Simulation summary

P2O5-SiO2 glass with an atomic ratio Si:P of 8:1 (model composition Si$_{32}$P$_{4}$O$_{74}$), one CH4 molecule, at one cell's lowest site, centred 3.07 Å from the nearest atom of the undisturbed glass, closest contact H to O 2.73 Å, at rest
functional: r2SCAN+rVV10
remark: the glass is a bond-switching model
harmonic wavenumber ν̃ of the 13th highest guest mode in a rigid glass matrix: 130 cm⁻¹
harmonic wavenumber ν̃ of the 14th highest guest mode in a rigid glass matrix: 110 cm⁻¹

BPSG (Si$_{28}$B$_{6}$P$_{4}$O$_{75}$ model, Si:B:P = 14:3:2), one CO2 molecule, at one cell's lowest site, centred 2.88 Å from the nearest atom of the undisturbed glass, closest contact O to B 2.71 Å, at rest
functional: r2SCAN+rVV10
remark: the glass is a bond-switching model
highest harmonic vibrational wavenumber of the guest in the rigid glass: 2410 cm⁻¹
2nd highest harmonic vibrational wavenumber of the guest in the rigid glass: 1350 cm⁻¹
3rd highest harmonic eigenfrequency of the guest with the glass immobilised: 640 cm⁻¹
harmonic wavenumber ν̃ of the 4th highest guest mode in a rigid glass matrix: 620 cm⁻¹
harmonic wavenumber ν̃ of the 5th highest guest mode in a rigid glass matrix: 190 cm⁻¹
harmonic wavenumber ν̃ of the 6th highest guest mode in a rigid glass matrix: 120 cm⁻¹